Simulation summary

## Sc2PdPtSb2 [P-4m2]
r²SCAN results
harmonic mean of the directional hole effective masses: 0.245 m₀
Voigt–Reuss–Hill shear modulus: 55.31 GPa
Young's modulus E in the Hill approximation: 143.1 GPa
mixing enthalpy with respect to F-43m ScPdSb and F-43m ScPtSb: 2.419 meV atom⁻¹
Poisson's ratio (Hill): 0.294
polycrystalline P-wave velocity: 4.793 km/s

## ordered Mg0.25Cd0.5Zn0.125Hg0.125Te [Imm2]
PBE results
harmonic mean of the directional hole effective masses: 0.157 m₀
mixing enthalpy with respect to Amm2 MgCd2ZnTe4 and Amm2 MgCd2HgTe4: 0.325 meV atom⁻¹

## Ag2AlF5 [P4/mmm]
PBE results
remark: doubtful
harmonic mean of the directional hole effective masses: 2.442 m₀

## ordered AlAs0.2Sb0.3P0.5 [Pm]
PBEsol results
harmonic mean of the directional hole effective masses: 0.289 m₀
mixing enthalpy with respect to R3m Al5AsSb4 and R3m Al5AsP4: 37.41 meV atom⁻¹

## ordered Ba0.5Sr0.5Cu2O2 [I-4m2]
PBEsol results
harmonic mean of the directional hole effective masses: 1.375 m₀

## Sr2Pt3O8 [R-3m]
WC results
harmonic mean of the directional hole effective masses: 1.997 m₀

## ordered W0.5Mo0.5O3 [Pm]
rVV10 results
remark: doubtful
harmonic mean of the directional hole effective masses: 1.778 m₀

## Ba2TiZrO6 [P4/mmm]
mBJ results
remark: doubtful
harmonic mean of the directional hole effective masses: 1.516 m₀